DFT results

r2SCAN ΔSCF gives a Ga atom (with a share of the trapped electrons; neighbours O at 1.84, 1.86 and 2.02 Å; nearest metal In at 2.64 Å; 1.48 Å from the defect) at an O vacancy (charge 0; the missing O was bonded to 1 In, 1 Ga and 2 Zn; nearest metals Ga at 1.5 Å, In at 1.9 Å, Zn at 2.4 Å, Zn at 2.5 Å and Zn at 3.6 Å) in a-InGaZnO4 at a low density of 5.24 g/cm³ (remark: not checked against measurements; a learned potential made the glass) a Ga 2p chemical shift in binding energy, referenced to the average of all Ga sites in the defect-free film of 0.16 eV.